First-principles data

## interstitial O at the Σ7 (321)[-111] symmetric tilt grain boundary in CsCl-type NiAl, 1.09 solutes per nm² of boundary
r2SCAN results
remark: not checked against measurements
segregation energy from the same sort of site in bulk NiAl (negative if bound) (most stable site): -1.55 eV